1. PtZn2Cu4 (R3m): r2SCAN meta-GGA calculated density 10.68 g/cm3, avg. NN distance r_NN 2.559 angstrom, unit cell dimension a 2.661 angstrom, lattice parameter c 44.11 angstrom, mean distance d_avg of the 12 nearest atoms from the Pt site 2.676 angstrom
2. FeCo4Pt6Mn (Pmm2): DFT (PBEsol) calculated density 15.88 g/cm3, avg. NN distance r_NN 2.633 angstrom, unit cell dimension a 2.679 angstrom, b-axis lattice constant 5.352 angstrom, lattice parameter c 11.06 angstrom, mean distance d_avg of the 12 nearest atoms from the Mn site 2.672 angstrom
3. Ir3Co13 (Cmm2): DFT (PBEsol) calculated density 12.52 g/cm3, avg. NN distance r_NN 2.450 angstrom, unit cell dimension a 5.099 angstrom, b-axis lattice constant 8.077 angstrom, lattice parameter c 8.649 angstrom, mean distance d_avg of the 12 nearest atoms from the Ir site 2.548 angstrom
4. strontium hexafluorotitanate (R-3m): DFT (PBEsol) calculated density 4.029 g/cm3, avg. NN distance r_NN 1.966 angstrom, unit cell dimension a 7.145 angstrom, lattice parameter c 6.977 angstrom, mean distance d_avg of the 6 nearest atoms from the Ti site 1.870 angstrom
5. Sn3Si5 (Pmm2): r2SCAN meta-GGA calculated density 4.105 g/cm3, avg. NN distance r_NN 2.478 angstrom, unit cell dimension a 4.102 angstrom, b-axis lattice constant 4.141 angstrom, lattice parameter c 11.82 angstrom, mean distance d_avg of the 4 nearest atoms from the Sn site 2.635 angstrom
6. Ta2PdSi2 (P4/mbm): r2SCAN meta-GGA calculated density 11.61 g/cm3, avg. NN distance r_NN 2.461 angstrom, unit cell dimension a 6.398 angstrom, lattice parameter c 3.665 angstrom, mean distance d_avg of the 15 nearest atoms from the Ta site 2.955 angstrom
7. cobalt monoboride (P-6m2): r2SCAN meta-GGA calculated density 7.076 g/cm3, avg. NN distance r_NN 2.021 angstrom, unit cell dimension a 2.748 angstrom, lattice parameter c 2.503 angstrom, mean distance d_avg of the 6 nearest atoms from the Co site 2.021 angstrom; vs lab value: CoB (Pnma): density 7.25 g/cm³ (single crystal, 291 K, specific gravity)
8. Ti6CoAg (I4/mmm): r2SCAN meta-GGA calculated density 5.905 g/cm3, avg. NN distance r_NN 2.726 angstrom, unit cell dimension a 4.286 angstrom, lattice parameter c 13.90 angstrom, mean distance d_avg of the 8 nearest atoms from the Ag site 2.697 angstrom
9. TlAg2BiCl6 (R-3): r2SCAN meta-GGA calculated density 4.477 g/cm3, avg. NN distance r_NN 2.779 angstrom, unit cell dimension a 6.938 angstrom, mean distance d_avg of the 3 nearest atoms from the Ag site 2.737 angstrom
10. TaNi7 (Fm-3m), -3% [110] uniaxial strain: DFT (PBEsol) calculated density 11.13 g/cm3, avg. NN distance r_NN 2.434 angstrom, shortest Ni–X distance (X in the first shell) 2.434 angstrom, longest Ni–X distance (X = first-shell neighbor) 2.515 angstrom, mean strain normal to the load axis 0.909 %
11. Ti3V3Ir2 (R32): r2SCAN meta-GGA calculated density 9.790 g/cm3, avg. NN distance r_NN 2.501 angstrom, unit cell dimension a 6.890 angstrom, lattice parameter c 8.426 angstrom, mean distance d_avg of the 14 nearest atoms from the V site 2.828 angstrom
12. MnGeBr4 (C2/m): r2SCAN+rVV10 calculated density 4.435 g/cm3, avg. NN distance r_NN 2.710 angstrom, unit cell dimension a 12.72 angstrom, b-axis lattice constant 3.903 angstrom, lattice parameter c 6.856 angstrom, conventional-cell β 100.4 degrees